Calculated properties

Task: estimate the PBE result for the (112̄0) surface plane of wurtzite ZnSe [P6₃mc, No. 186] (10.1 Å thick film).
Answer: mean distance to the nearest neighbour 2.436 Å, distance between the film's outermost nuclei 8.385 Å and shortest distance between two atoms 2.394 Å

Q: What does PBE give for a slab model of the (001) surface of NiSi (~11 Å thick, outermost Ni replaced by Pt)?
A: The mean distance to the nearest neighbour is 2.365 Å, the height between the outermost atoms is 10.19 Å and the distance from a replaced site to the nearest atom of the rest of the film is 2.345 Å.

Q: What does PBE give for the (112̄0) surface plane of Li₂NbBiO₆ [R3̄, No. 148] (10.5 Å thick film)?
A: The mean distance to the nearest neighbour is 1.958 Å, the distance between the film's outermost nuclei is 9.797 Å and the shortest distance between two atoms is 1.777 Å.

Q: What does PBEsol give for the (001) surface plane of CdSe₂O₅ [C2/c, No. 15] (5.2 Å thick film)?
A: The mean distance to the nearest neighbour is 1.764 Å, the distance between the film's outermost nuclei is 4.510 Å and the shortest distance between two atoms is 1.669 Å.

Task: estimate the PBEsol result for the (101̄0) surface plane of PdSe [P6₃/mmc, No. 194] (9.9 Å thick film).
Answer: mean distance to the nearest neighbour 2.577 Å, distance between the film's outermost nuclei 8.659 Å and shortest distance between two atoms 2.568 Å

Task: estimate the r2SCAN result for the (010) surface plane of BaNCSCl [P2₁/m, No. 11] (9.3 Å thick film).
Answer: mean distance to the nearest neighbour 1.960 Å, distance between the film's outermost nuclei 7.671 Å and shortest distance between two atoms 1.177 Å

Q: What does PBEsol give for the (010) surface plane of mohite (Cu₂SnS₃) (17.1 Å thick film)?
A: The mean distance to the nearest neighbour is 2.287 Å, the distance between the film's outermost nuclei is 15.65 Å and the shortest distance between two atoms is 2.201 Å.

Q: What does PBE give for the (11-20) surface of alpha-GeTe [R3m] (8.4 Å film)?
A: The mean distance to the nearest neighbour is 2.808 Å, the distance between the film's outermost nuclei is 6.541 Å and the shortest distance between two atoms is 2.808 Å.

Q: What does PBE give for the (112̄0) surface plane of MgZnSe₂ [R3m, No. 160] (4.1 Å thick film)?
A: The mean distance to the nearest neighbour is 2.428 Å, the distance between the film's outermost nuclei is 2.569 Å and the shortest distance between two atoms is 2.396 Å.

Q: What does r2SCAN give for the (001) surface plane of rock salt YS [Fm3̄m, No. 225] (16.4 Å thick film)?
A: The mean distance to the nearest neighbour is 2.698 Å, the distance between the film's outermost nuclei is 14.15 Å and the shortest distance between two atoms is 2.604 Å.

Task: estimate the PBEsol result for the (100) surface plane of TiNiSi₂ [Pmmn, No. 59] (5.8 Å thick film).
Answer: mean distance to the nearest neighbour 2.332 Å, distance between the film's outermost nuclei 4.188 Å and shortest distance between two atoms 2.246 Å

Task: estimate the PBEsol result for the (100) surface plane of TaSiAs [P4/nmm, No. 129] (7.0 Å thick film).
Answer: mean distance to the nearest neighbour 2.559 Å, distance between the film's outermost nuclei 5.238 Å and shortest distance between two atoms 2.452 Å

Q: What does PBE give for the (110) surface of B2 AuZn [Pm-3m] (9.0 Å film)?
A: The mean distance to the nearest neighbour is 2.737 Å, the distance between the film's outermost nuclei is 6.821 Å and the shortest distance between two atoms is 2.712 Å.

Task: estimate the LDA result for the (100) surface plane of MnP-type WP (11.4 Å thick film).
Answer: mean distance to the nearest neighbour 2.431 Å, distance between the film's outermost nuclei 10.20 Å and shortest distance between two atoms 2.399 Å

Q: What does PBE give for a sheet of MoW3Te8?
A: The mean distance to the nearest neighbour is 2.751 Å, the height between the outermost atoms is 4.176 Å, the lattice constant a is 6.969 Å, the lattice constant b is 12.64 Å, the mean distance from Mo to its 8 nearest neighbours is 2.797 Å and the mean distance from W to its 8 nearest neighbours is 2.797 Å.

Task: estimate the PBE+D3(BJ) result for a free-standing 2D crystal of Sb₂Te₃ [Pnma, No. 62] (2 monolayers).
Answer: mean distance to the nearest neighbour 2.903 Å, height between the outermost atoms 12.78 Å and mean spacing of the layers 6.785 Å

Q: What does PBEsol give for a (100) film of HgIn2 (about 9 Å thick, with Au for the outermost Hg)?
A: The mean distance to the nearest neighbour is 2.948 Å, the height between the outermost atoms is 6.814 Å and the distance from a replaced site to the nearest atom of the rest of the film is 2.763 Å.

Q: What does PBE give for the (100) surface plane of MgNi₂AgGe₂ [Pmn2₁, No. 31] (4.0 Å thick film)?
A: The mean distance to the nearest neighbour is 2.440 Å, the distance between the film's outermost nuclei is 2.567 Å and the shortest distance between two atoms is 2.312 Å.

Q: What does PBEsol give for the (110) surface plane of zinc blende AlP [F4̄3m, No. 216] (3.9 Å thick film)?
A: The mean distance to the nearest neighbour is 2.295 Å, the distance between the film's outermost nuclei is 2.309 Å and the shortest distance between two atoms is 2.295 Å.

Task: estimate the PBE result for the (100) surface plane of TiMo₃N₂ [Imm2, No. 44] (6.4 Å thick film).
Answer: mean distance to the nearest neighbour 2.057 Å, distance between the film's outermost nuclei 4.592 Å and shortest distance between two atoms 1.993 Å

Q: What does PBE give for the (001) surface plane of IrCo₄ [C2/m, No. 12] (5.4 Å thick film)?
A: The mean distance to the nearest neighbour is 2.463 Å, the distance between the film's outermost nuclei is 4.194 Å and the shortest distance between two atoms is 2.452 Å.

Task: estimate the PBE result for the (0001) surface plane of hcp Lu (16.4 Å thick film).
Answer: mean distance to the nearest neighbour 3.385 Å, distance between the film's outermost nuclei 13.65 Å and shortest distance between two atoms 3.372 Å

Q: What does PBE+D3(BJ) give for a free-standing 2D crystal of NbW₂S₅Se [Cm, No. 8] (2 monolayers)?
A: The mean distance to the nearest neighbour is 2.428 Å, the height between the outermost atoms is 9.349 Å and the mean spacing of the layers is 6.021 Å.

Task: estimate the PBE+D3(BJ) result for a free-standing 2D crystal of WTiS₂Se₂ [Cm, No. 8] (1 monolayer).
Answer: mean distance to the nearest neighbour 2.452 Å, height between the outermost atoms 3.287 Å, lattice constant a 3.276 Å and lattice constant b 5.759 Å